Computed values

Formula	System	Method	Remark	Result
O vacancy filled by one H in amorphous InGaZnO₄	site average, E_F at the conduction-band edge, referenced to ½O₂ and ½H₂	DFT (r2SCAN)	a learned potential made the glass; not checked against measurements	energy required to form the defect in charge state +1 3.06 eV
Ti(CH3NCH2)(N(CH3)2)3 adsorbed on Si-terminated C49-TiSi2(021) (axes a < c < b)	-	rev-vdW-DF2	this method missed its lab check	energy of formation from Ti(s), CH₄(g), NH₃(g) and H₂(g) 3.80 eV